calcite-type InBO3 (space group R-3c), +2% uniaxial strain along [1-100], other dimensions held | GLLB-SC | direction-averaged hole mass m_h (harmonic mean): 1.760 m₀
rhombohedral Hg2Mg3Se5 (space group No. 160) | PBEsol+D3 | direction-averaged hole mass m_h (harmonic mean): 0.150 m₀
hexagonal LaSH (space group No. 187), at 6 GPa | DFT (PBEsol) | direction-averaged hole mass m_h (harmonic mean): 0.389 m₀
AuS2Cl (space group C2221), +0.5% uniaxial strain along [100] | rev-vdW-DF2 (remark: doubtful) | direction-averaged hole mass m_h (harmonic mean): 0.795 m₀
Kr (space group Im-3m) | SCAN (remark: doubtful) | direction-averaged hole mass m_h (harmonic mean): 2.960 m₀
orthorhombic Cs2PtSb2 (space group No. 63) | DFT (PBEsol) (remark: doubtful) | direction-averaged hole mass m_h (harmonic mean): 0.451 m₀
monoclinic C4H3BrN2 (space group No. 14), at 2 GPa | DFT-LDA | direction-averaged hole mass m_h (harmonic mean): 1.402 m₀
monoclinic Ge2H8NO2P (space group No. 14) | DFT-LDA (remark: doubtful) | direction-averaged hole mass m_h (harmonic mean): 3.989 m₀
triclinic C4Br4S3 (space group No. 2), -1.5% biaxial strain in the (010) plane | r2SCAN+D3(BJ)-ATM (remark: doubtful) | direction-averaged hole mass m_h (harmonic mean): 3.117 m₀
monoclinic NbOBrI2 (space group No. 12), +1% biaxial strain in the (010) plane | rev-vdW-DF2 | direction-averaged hole mass m_h (harmonic mean): 1.175 m₀ | energy relative to the unstrained structure: 0.453 meV atom⁻¹ | direction-averaged in-plane stress σ_ip (positive for tension): 0.321 GPa
rhombohedral Cd3PbS2Te2 (space group No. 160) | DFT (PBEsol) | direction-averaged hole mass m_h (harmonic mean): 0.270 m₀
MgCd3S3Se (space group Fmmm) | r2SCAN meta-GGA | direction-averaged hole mass m_h (harmonic mean): 0.635 m₀ | relative energy E_rel (reference: Pmmm ordering): -5.184 meV atom⁻¹